First-principles data

La4InTe3 [I4/mmm, no. 139] by r2SCAN+rVV10 -> E_form -1.55 eV per atom
TlY4In3(AsO4)8 [I-42m] by B3LYP -> E_form -1.93 eV per atom